DFT results

With HSE06, we obtain for substitutional aluminum on the zinc site (Al$_{\mathrm{Zn}}$) (6-fold site) in hexagonal Zn$_{2}$Ca [P6$_{3}$/mmc] (substitution level 1/24) a near-Fermi-level density of states (DOS, window half-width ≈ 0.4 eV) of 0.372 states/eV per atom.
Calculations on the (100) surface of IrCuZnGa [I-4m2] (9.5 Å film) with r2SCAN+SOC yield a γ$_{surf}$ of 1.61 J/m².